When gaseous Ti(C5Me5)2(NH2) (from the crystal with space group P21/c, 4 formula units per primitive cell) is calculated with r2SCAN on an unrelaxed geometry taken from a crystal, the energy of the S = 3/2 state relative to the S = 1/2 state is 338 kJ/mol.
We ran r2SCAN on aluminum nitride (AlN) (space group P6₃mc) (wurtzite structure, in tension along [0001], other stresses relaxed) and found that its stiffness of the softest long-wavelength acoustic wave (at 15% tensile strain) is 53.1 GPa.
When the fourth transition state in the aqueous cleavage of the Si-N bond of Si(NH2)3-N(SiH3)2 (a cluster model of silicon nitride) by H3PO4 (3 further explicit waters, etchant at 1 mol/L, associative path; at this point: Si-O forms and H transfer) is calculated with ωB97M-V/SMD//B3LYP-D4, the Si-N Wiberg bond order (bond to the leaving group) is 0.77, the intrinsic atomic orbital charge on the central Si is 1.75 e, the intrinsic atomic orbital charge on the leaving N is -1.33 e and the Si-O Wiberg bond order (forming bond) is 0.04.
When tetrakis(dimethylamido)hafnium adsorbed on amorphous InGaZnO4 with 6.9 OH per nm² (1.16 nm² cell, gas at 10 Pa) is calculated with transition-state theory on rev-vdW-DF2//r2SCAN+rVV10 (remark: not checked against measurements; a lower, reacted state exists; one patch of a glass that a learned potential made; the slab has a lower form), the log10 of the equilibrium fractional coverage by the intact molecule, ignoring reactions (250 °C) is 0.0.
When S_C in 4H-silicon carbide (space group P6₃mc) (on the hexagonal site of C, net spin 1 μB at charge +1 and 0 μB at charge 0) is calculated with HSE06 (remark: such values missed their lab check), the emission width at 0 K (hole capture at charge 0) is 0.48 eV.
When a C atom (bonded to H and 2 C; one of 2 alike) of intact adsorbed MgCp2 on pristine C54 TiSi₂(001) (coverage 0.64 per nm²) is calculated with r2SCAN ΔSCF on r2SCAN+rVV10 geometries (remark: not checked against measurements; the thin slab distorts; the surface is metastable, as it has a lower form; partly dissociated, with a bond stretched by over 18%), the core-level C 1s binding-energy shift (relative to C bonded to H, 2 C and Mg in gaseous MgCp2, after adding the adsorbate-free surface's work function) is -1.91 eV, the initial-state part of the C 1s shift (relative to C bonded to H, 2 C and Mg in gaseous MgCp2, after adding the adsorbate-free surface's work function) is 0.23 eV and the final-state (screening) part of the C 1s shift (relative to C bonded to H, 2 C and Mg in gaseous MgCp2, after adding the adsorbate-free surface's work function) is -2.14 eV.
We ran DD-PBE0 on HSE06 geometries on N on Si's site in beta-Si3N4 (space group P63/m) (charge -2, spin 1/2, about C1 symmetry, nucleus: N with 1 N at 1.43 Å and 2 Si at 1.73 to 1.78 Å, 1.43 Å from the atom with the most spin) and found that its isotropic ¹⁴N hyperfine coupling a is -3.54 MHz, its axial ¹⁴N hyperfine coupling b (A∥ = a + 2b) is 3.74 MHz, its quadrupole coupling eQVzz/h of ¹⁴N is 4.18 MHz and its net spin on the atom (in its Voronoi cell) is 0.065 electrons.
We ran LAK on r2SCAN geometries on an O atom (bonded to 2 In and 2 Zn at 1.97 to 2.18 Å) in In-Ga-Zn oxide (amorphous, 5:1:3 metal atomic ratio) (defect-free, quenched sample 2) (remark: such values missed their lab check; a learned potential made the glass) and found that its quadrupole coupling C_Q of ¹⁷O is 2.28 MHz.
We ran r2SCAN on Si on Ga's site next to a vacancy of N in wurtzite GaN (space group P63mc) (net spin 1 μB at charge +3 and 0 μB at charge +2, in a metastable form at charge +3) (remark: one charge is never the lowest (negative U); the pair isn't bound at some charges; one charge would lose its carrier to a band; such values missed their lab check) and found that its effective phonon energy (charge +3, along the +3/+2 configuration coordinate) is 24 meV, its relaxation energy (charge +2, from the geometry of charge +3) is 0.85 eV, its Huang Rhys factor (charge +2, from the geometry of charge +3) is 27, its effective phonon energy (charge +2, along the +3/+2 configuration coordinate) is 28 meV and its emission width at 0 K (electron capture at charge +3) is 0.42 eV.
We ran r2SCAN+rVV10 on the band of the O-H stretch of hydrogen-bonded OH bonded to Si (the higher in wavenumber of 2 such; one mode per cell) at the reacting site after the step Hf-O-H* + SiCl4 → Hf-O-SiCl3* + HCl (earlier: HfCl4 binds at O-H and loses Cl as HCl, then H2O replaces the grafted group's Cl with OH, releasing HCl (three times)) on α-cristobalite SiO2(101) with 4.9 single silanols per nm² (1.6 nm² cell) (remark: the product may have lower forms) and found that its mean length of the stretching bonds is 0.976 Å, its Cartesian force constant between the bond's two atoms (along the bond) is 42.5 eV/Å² and its hydrogen-bond length from H to O is 1.86 Å.
When a C atom (in C10H31N5Ta; bonded to 3 H and N; one of 10 alike) of reacted Ta(NMe2)5 (turned into C10H31N5Ta (with H from the slab, on Hf and O)) on hydroxylated m-HfO₂(-111) with terminal and bridging OH coverages of 2.3 and 2.3 nm⁻² (coverage 0.76 per nm²) is calculated with r2SCAN+rVV10 (remark: other products may be lower), the bond length C-H is 1.10 Å, the bond length C-N is 1.45 Å and the height above the adsorbate-free surface's top heavy atom is 1.4 Å.
We ran rev-vdW-DF2 on r2SCAN+rVV10 geometries on one Ne atom in a-SiBCN containing 8 at.% H (Si₂₈B₂₄N₅₄C₈H₁₀ cell) (at one cell's lowest site, centred 2.57 Å from the nearest atom of the undisturbed glass, closest contact Ne to H 2.58 Å) (remark: not checked against measurements; the glass is a bond-switching model) and found that its solution energy (from the free gas, negative if bound) is -0.10 eV.